Calculations on Sc₄Rh₂Pd₃ (space group P3̄m1, No. 164) with r2SCAN meta-GGA yield a nearest neighbours (Sc–Rh) of 2.74 Å and a nearest neighbours (Sc–Pd) of 2.75 Å.
With r2SCAN meta-GGA, we obtain for LaCo₅P₂ (space group Immm, No. 71) a nearest neighbours (Co–P) of 2.12 Å and a nearest neighbours (La–P) of 2.98 Å.